DFT results

We ran HSE06 on r²SCAN geometries on an O atom (bonded to 3 Ga at 1.84 to 2.01 Å) (the lower in coupling of 2 such) in amorphous gallium zinc oxide with an atomic Ga:Zn ratio of 5:1 (no defects, quench #8) (remark: such values missed their lab check; a learned potential made the glass) and found that its oxygen-17 quadrupolar coupling C_Q is 3.83 MHz.
We ran LAK on r²SCAN geometries on an O atom (bonded to 1 In and 2 Ga; 3.92 Å from the defect) at an O vacancy holding one H (charge -1; as H on metal; the missing O was bonded to 2 In and 1 Ga; nearest metals In at 1.9 Å, In at 1.9 Å, Ga at 1.9 Å, In at 3.3 Å and Ga at 3.5 Å) in amorphous indium gallium oxide with an atomic In:Ga ratio of 1:2 (remark: such values missed their lab check; a learned potential made the glass; metals trap two of the electrons, and in HSE06 such forms are almost never as stable as charge +1) and found that its oxygen-17 quadrupolar coupling C_Q is 4.55 MHz.
We ran r²SCAN on an O atom (bonded to 2 In, 1 Ga and 1 Zn; 2.64 Å from the defect) at an O vacancy holding one H (charge +1; as H on metal; the missing O was bonded to 2 In and 1 Ga; nearest metals In at 2.1 Å, In at 2.3 Å, Ga at 2.7 Å, Zn at 3.0 Å and Ga at 3.2 Å) in a-InGaZnO (In:Ga:Zn = 2:1:3) (remark: such values missed their lab check; a learned potential made the glass; includes a lasting rearrangement of the glass) and found that its oxygen-17 quadrupolar coupling C_Q is -3.28 MHz and its η_Q is 0.32.
We ran LAK on r²SCAN geometries on an O atom (bonded to 1 In and 2 Ga; 3.18 Å from the defect) at an O vacancy (charge 0; the missing O was bonded to 1 In and 2 Ga; nearest metals Ga at 1.4 Å, In at 2.0 Å, Ga at 2.7 Å, Ga at 2.9 Å and Ga at 3.3 Å) in amorphous indium gallium oxide with an atomic In:Ga ratio of 1:5 (remark: such values missed their lab check; a learned potential made the glass) and found that its oxygen-17 quadrupolar coupling C_Q is 5.70 MHz.
When an O atom (bonded to 2 Ga and 1 Zn; 2.02 Å from the defect) at an O vacancy (charge 0; the missing O was bonded to 1 In, 1 Ga and 1 Zn; nearest metals Ga at 1.5 Å, In at 1.8 Å, Zn at 2.5 Å, Ga at 3.3 Å and Ga at 3.5 Å) in amorphous In-Ga-Zn oxide (In:Ga:Zn = 1:4:1) is calculated with LAK on r²SCAN geometries (remark: such values missed their lab check; a learned potential made the glass), the oxygen-17 quadrupolar coupling C_Q is 5.30 MHz.
When an O atom (bonded to 3 In and 1 Zn; 3.78 Å from the defect) at interstitial H (charge -1; as H on metal; nearest metals In at 1.8 Å, In at 1.8 Å, In at 3.2 Å, In at 3.5 Å and In at 3.6 Å) in amorphous indium zinc oxide with an atomic In:Zn ratio of 2:1 is calculated with r²SCAN (remark: such values missed their lab check; a learned potential made the glass; usually not the lowest form at this charge; includes a lasting rearrangement of the glass; the sign means little, as η is near 1), the oxygen-17 quadrupolar coupling C_Q is 2.08 MHz and the η_Q is 0.93.
We ran r²SCAN on an O atom (bonded to 3 In at 2.03 to 2.11 Å) in amorphous indium gallium oxide with an atomic In:Ga ratio of 2:1 (no defects, quench #4) (remark: such values missed their lab check; a learned potential made the glass) and found that its oxygen-17 quadrupolar coupling C_Q is 4.48 MHz and its η_Q is 0.28.
We ran LAK on r²SCAN geometries on an O atom (bonded to 3 In and 1 Ga; 2.56 Å from the defect) at an O vacancy with one H 2.3 Å away (charge -1; as H on metal; the missing O was bonded to 2 In and 2 Ga; the metals nearest to the vacant site are In at 1.8 Å, Ga at 2.2 Å, In at 2.4 Å, Ga at 2.4 Å and In at 2.8 Å) in amorphous In-Ga-Zn oxide (In:Ga:Zn = 3:2:1) (remark: such values missed their lab check; a learned potential made the glass; metals trap two of the electrons, and in HSE06 such forms are almost never as stable as charge +1) and found that its oxygen-17 quadrupolar coupling C_Q is 1.81 MHz.